First-principles data

* TaMoSeTe$_3$, 2D sheet: r²SCAN (remark: doubtful) vacuum work function 5.1 eV